Computed values

Within r2SCAN, ordered Mg<sub>0.5</sub>Zn<sub>0.5</sub>Ru [P4mm] is found to have a NN Ru–Ru separation of 2.58 Å, a first-neighbor distance r(Ru–Zn) of 2.61 Å and a first-neighbor distance r(Mg–Ru) of 2.72 Å.
Within r2SCAN, Ti<sub>5</sub>Fe<sub>4</sub>Cu [P4/mmm] is found to have a first-neighbor distance r(Ti–Fe) of 2.54 Å and a first-neighbor distance r(Ti–Cu) of 2.66 Å.
Mg<sub>4</sub>ZnIn<sub>3</sub> [P4/mmm] was studied in r2SCAN, where its first-neighbor distance r(Mg–Zn) equals 2.85 Å and its first-neighbor distance r(Mg–In) equals 3.16 Å.
Within r²SCAN+U+rVV10, CuNi<sub>2</sub>(SeO<sub>3</sub>)<sub>2</sub>Cl<sub>2</sub> [C2/m] is found to have a first-neighbor distance r(Se–O) of 1.69 Å, a first-neighbor distance r(Cu–O) of 1.94 Å, a first-neighbor distance r(Ni–O) of 2.04 Å and a first-neighbor distance r(Ni–Cl) of 2.36 Å.